Simulation summary

r²SCAN gives RaGaGeH (P3m1, trigonal) a calculated energy band gap of 0.3 eV. HSE06 predicts that La4O4TeS (P4/mmm, tetragonal) has a calculated energy band gap of 2.8 eV.